With r2SCAN+rVV10, we obtain for C10H12As2 (P-1, No. 2) (remark: doubtful: it includes the strain energy of another functional's geometry) a formation energy of 0.03 eV/atom. With mBEEF, we obtain for D022 niobium trialuminide a formation energy of -0.47 eV/atom. With r2SCAN+rVV10, we obtain for C4H24Cl2N8NiO8Se4 (P-1, No. 2) (remark: doubtful: it includes the strain energy of another functional's geometry) a formation energy of -0.25 eV/atom. Calculations on Ag3AuTe2 (I4132, No. 214) with r2SCAN yield a formation energy of -0.10 eV/atom. With MACE-MPA-0+D3(BJ) (machine-learned potential), we obtain for C2H8Cl2N4Se2Zn (P-1, No. 2) a formation energy of -0.49 eV/atom. Calculations on FeTlAl (I4mm, No. 107) with r2SCAN (remark: doubtful) yield a formation energy of 0.37 eV/atom. Calculations on ordered Hg0.5Cd0.5S0.5Te0.25Se0.25 (P1, No. 1) with PBEsol yield a formation energy of -0.33 eV/atom. Calculations on Na2LaBiSe4 (P2/m) with PET-MAD-S 1.6 (machine-learned potential) yield a formation energy of -1.44 eV/atom. With PBEsol, we obtain for YSc2Sb3 (I4/mmm, No. 139) a formation energy of -1.03 eV/atom. With HSE06, we obtain for V2MoS2Se4 (P3m1, No. 156) (remark: doubtful: it includes the strain energy of another functional's geometry) a formation energy of -0.88 eV/atom. Calculations on CsRbBr2F4 (R-3m) with PET-MAD-S 1.6 (machine-learned potential) yield a formation energy of -1.94 eV/atom. With LDA, we obtain for Pt5Zn3 (Pbam) (remark: doubtful: it includes the strain energy of another functional's geometry) a formation energy of -0.50 eV/atom. Calculations on Zr2RuPt3Si4 (P-4m2, No. 115) with HSE06 (remark: doubtful: it includes the strain energy of another functional's geometry) yield a formation energy of -1.09 eV/atom. With HSE06, we obtain for CdZn5Se4Te2 (P31m, No. 157) a formation energy of -0.75 eV/atom. With SG4, we obtain for In3B3N4Sb2 (Amm2, No. 38) (remark: doubtful: it includes the strain energy of another functional's geometry) a formation energy of 0.21 eV/atom. Calculations on LiLaS2 (R-3m) with MACE-MPA-0+D3(BJ) (machine-learned potential) yield a formation energy of -1.96 eV/atom.